DFT results

crystal  space group  theory  calculated Eg [eV]
K₄H₃(BH₄)  R3m  DD-RSH-CAM  6.6
KLuP2S6  P21  DFT-HSE06  3.7
Rb2AgGaBr6  I4/m  DFT-HSE06  1.5
Ca₃Cu₄Si₂  C2  DFT-r2SCAN  0.0